tetragonal Li2NiCuP2 (lithium nickel copper phosphide) in P-4m2 by DFT-r2SCAN -> formation energy per atom -0.43 eV per atom
orthorhombic C2 Ca1 N2 O2 in Immm by rev-vdW-DF2 -> computed smallest direct gap 4.74 eV
CuHgSe2 in P-4m2 by anisotropic Eliashberg theory in PBEsol -> superconducting transition temperature from anisotropic Eliashberg theory 0.9 K
KBaSiP2 in Fmmm, gap: HSE06, wavelength: 589, thickness: 50 by r2SCAN with independent particles and HSE06's gap, at long wavelengths -> n(0) (IPA) 2.87, long-wavelength birefringence in the independent-particle approximation 0.546
Sc2ZnSn in Fm-3m by DFT-r2SCAN -> ρ_calc 5.58 g cm⁻³, energy relative to the most stable decomposition products 135 meV/atom, cohesive energy per atom 3.68 eV per atom, electronic DOS g(EF) 0.32 per eV per atom
cubic Pd-Au-Zn compound PdAu3Zn4 in Im-3m by DFT-r2SCAN -> solar-weighted absorptance of a planar surface 19 %, plasmonic figure of merit −ε′/ε″ at 633 nm 3.24, 633 nm reflectivity 86 %, daylight transmittance at a film thickness of 10 nm 48 %
Zr6NiBi2 in P-62m by DFT-r2SCAN -> net spin moment 0.00 μB per atom
monoclinic K1 Mg1 P2 Si1 in C2/m by r2SCAN+rVV10 -> net spin moment 0.00 μB per atom